First-principles data

| compound | space group | system | theory | average volume per atom [A^3/atom] |
|---|---|---|---|---|
| PtPdSi2 | Pmn21, No. 31 | +1.6% uniaxial strain parallel to [100] | GGA-PBEsol | 14.8 |